CuAu-ordered GaAlAs2 (space group P-4m2), elements: Al and As by r²SCAN => energy of the cheapest swap of Al and As 3.79 eV